Simulation summary

G-phase Al₁₂Mn, pressurized to 5 GPa | LDA | average DOS within approximately ±0.4 eV of the Fermi level 0.275 states/eV per atom
r-Al₂Ti | LAK | average DOS within approximately ±0.4 eV of the Fermi level 0.401 states/eV per atom
CuAu-I-type MnPt, +1% (100) biaxial strain | HSE06 (remark: doubtful: the run may have ended in a false, metastable or unconverged electronic or spin state) | average DOS within approximately ±0.4 eV of the Fermi level 0.272 states/eV per atom
orthorhombic Pb₅In₇ (Pmm2), +0.75% (001) biaxial strain | HISS | average DOS within approximately ±0.4 eV of the Fermi level 0.405 states/eV per atom | ⟨σ_∥⟩ (tension positive) 0.359 GPa